Calculated properties

Crystal & Space group & Functional & Result \\
\hline
ZrRu$_4$Zn$_2$Ge & P4/mmm, no. 123 & r2SCAN + SOC & magnetic anisotropy constant K -0.072 MJ/m³; magneto-crystalline anisotropy energy E$_{MCA}$ -0.013 meV per magnetic atom \\
Ni$_5$Si & Cm, no. 8 & r2SCAN + SOC & magnetic anisotropy constant K 0.13 MJ/m³; magneto-crystalline anisotropy energy E$_{MCA}$ 0.025 meV per magnetic atom \\
LaAu$_2$Zn$_4$ & P4$_2$/mnm, no. 136 & DFT (r2SCAN) & Au quadrupolar coupling constant C$_Q$ (absolute value) 278 MHz; highest-frequency Au NQR line 140 MHz \\
K2IrAgH6 & P-3m1 & DFT (r2SCAN) & Ir-site V$_{zz}$ 9.91 ×10²¹ V/m²; EFG asymmetry parameter η at the Ir site 0.00 \\